formula, symmetry, system, method, remark, result
unpassivated CoO(100) surface, -, "reaction Co* + 2 HCl(g) + NH3(g) → Co vacancy holding 2 H + CoCl2(NH3)(g) at a top Co atom (originally bonded to 5 O), surface unit cell of 1.42 nm²", r2SCAN+rVV10, not checked against measurements; a structure isn't fully relaxed, overall reaction energy per atom removed -1.14 eV
"the aqueous conversion of [Cu(C5H7O2)2(H2O)2] (octahedral, doublet, ligand bound by 4 carbonyl O) to [Cu(C5H7O2)2] (square planar, doublet, ligand bound by 4 carbonyl O)", -, "balanced by liquid water; ligand, in any protonation state: acetylacetonate", PBE0-D3(BJ)/SMD//B3LYP-D4 with no outer waters, not checked against measurements, standard Gibbs energy change at 25 °C -12.4 kJ/mol
TiN(111)/Hf0.5Zr0.5O2/TiN(111) heterostructure with an orthorhombic Hf0.5Zr0.5O2 layer, -, Hf atom (bonded to 5 O at 2.01 to 2.20 Å and 1 Ti at 3.43 Å; 2.5 Å from the defect's centre; 2.8 Å into the orthorhombic Hf0.5Zr0.5O2 from the electrode's outer plane that the polarization points away from) at an O vacancy (1.4 Å outside the electrode's outer plane that the polarization points away from) in a stack, LAK ΔSCF on r2SCAN geometries, "atoms' shifts narrowly missed their lab check; one small model of the interface; the stack's own moments are left out; a final state screened by an electron from the metal, up to 1 eV under the poorly screened one; the oxide's binding energies are probably too high", "difference of the Hf 4f binding energy from that of gaseous HfF4 (the solid's counted from the Fermi level, and the gas's from the vacuum level) -8.87 eV"
a single Ni adatom on Co(0001) under 1.5% of biaxial tension, -, -, transition-state theory on RPBE, not checked against measurements, rate per path of hopping in the easiest direction (25 °C) 7.5e+09 s⁻¹; rate per path of hopping in the easiest direction (100 °C) 2.4e+10 s⁻¹; rate per path of hopping in the easiest direction (250 °C) 9.4e+10 s⁻¹
"aqueous conversion of [Cr(C2H5O7P2)(OH)(H2O)3]⁻ (octahedral, quartet, ligand bound by 2 phosphoryl O, protonated at alcohol O and phosphoryl O) to [Cr(C2H4O7P2)(H2O)4]⁻ (octahedral, quartet, ligand bound by 2 phosphoryl O, protonated at alcohol O)", -, "balanced by liquid water; ligand, in any protonation state: 1-hydroxyethane-1,1-diphosphonate", PBE0-D3(BJ)/SMD//B3LYP-D4 with no outer waters, not checked against measurements, standard Gibbs energy change at 25 °C 6.1 kJ/mol
C, "Fd-3m, #227", "substitutional magnesium impurity complexed with a carbon self-interstitial (Mg_C–C_i), charge -1, spin 1/2, about Cs symmetry, nucleus: C with 4 C at 1.46 to 1.59 Å, 2.22 Å from the atom with the most spin, mean of 2 alike", DD-PBE0 on HSE06 geometries, -, isotropic ¹³C hyperfine coupling a 63.3 MHz; axial ¹³C hyperfine coupling b (A∥ = a + 2b) 5.67 MHz; net spin on the atom (in its Voronoi cell) 0.042 electrons
amorphous oxide of In and Zn in the atomic ratio 1:3, -, "O atom (neighbours Zn at 1.90 Å (which has 3 O), Zn at 2.01 Å (4 O), Zn at 2.02 Å (4 O), Zn at 2.04 Å (4 O); 2.41 Å from the defect) at an O vacancy (charge +2; the missing O was bonded to 4 Zn; nearest metals Zn at 1.9 Å, Zn at 2.1 Å, Zn at 2.4 Å, Zn at 2.9 Å and Zn at 2.9 Å)", DFT (r2SCAN), such values missed their lab check; a learned potential made the glass, quadrupole coupling C_Q of ¹⁷O -2.52 MHz; field-gradient asymmetry η 0.57
amorphous In-Ga oxide (In:Ga = 1:1), -, "O atom (neighbours Ga at 1.92 Å (which has 5 O), Ga at 2.05 Å (4 O), In at 2.19 Å (6 O), In at 2.21 Å (4 O); 2.43 Å from the defect) at an O vacancy holding one H (charge +1; as H on metal; the missing O was bonded to 1 In and 2 Ga; nearest metals Ga at 1.6 Å, In at 2.1 Å, Ga at 2.1 Å, In at 3.5 Å and Ga at 3.7 Å)", DFT (r2SCAN), such values missed their lab check; a learned potential made the glass, quadrupole coupling C_Q of ¹⁷O 1.04 MHz; field-gradient asymmetry η 0.44
amorphous oxide of In and Zn in the atomic ratio 2:1, -, "O atom (bonded to 4 In; 3.39 Å from the defect) at an O vacancy (charge +2; the missing O was bonded to 3 In and 1 Zn; nearest metals In at 2.0 Å, Zn at 2.4 Å, In at 2.5 Å, In at 2.6 Å and Zn at 3.2 Å)", LAK on r2SCAN geometries, "such values missed their lab check; a learned potential made the glass; the sign means little, as η is near 1", quadrupole coupling C_Q of ¹⁷O 1.68 MHz
reactant complex of the gas-phase reaction Ru(C2H5)Cp(CO)2 + HOSiH2OSiH2OH → Ru(OSiH2OSiH2OH)Cp(CO)2 + C2H6, -, singlet; path: proton relay through the neighboring OH; second reactant: a molecular model of a pair of neighbouring silanols; surface modeled: silica, ωB97M-V//ωB97X-D3(BJ), not checked against measurements, enthalpy at 298 K relative to the separated reactants -27.0 kJ/mol
alpha-quartz O2Si, "P3_221, #154", "gallium incorporated on the silicon sublattice complexed with sulfur incorporated on the oxygen sublattice (GaSi–SO), charge +2, spin 1/2, about C1 symmetry, nucleus: Si with 3 O at 1.58 to 1.60 Å and 1 S at 2.35 Å, 2.35 Å from the atom with the most spin", DD-PBE0 on HSE06 geometries, -, net spin on the atom (in its Voronoi cell) -0.002 electrons
theta-Al2O3, -, "nitrogen incorporated on the oxygen sublattice complexed with an aluminum monovacancy (NO–VAl), charge state -1, S = 1/2, at the Al site coordinated by 4 O (mean bond length 1.77 Å) and the O site coordinated by 3 Al (mean bond length 1.79 Å), approximately C1 symmetry", r2SCAN on HSE06 geometries, this charge is never the stable one, net spin on all the Al atoms 0.03 electrons; net spin on all the N atoms 0.58 electrons; net spin on all the O atoms 0.39 electrons